DFT results

AlIn2P3 [Cmc21, orthorhombic]; HSE06 with spin-orbit coupling where it matters, averaged at 300 K, over all directions; ⟨mh*⟩ (HSE06) 0.79 m_0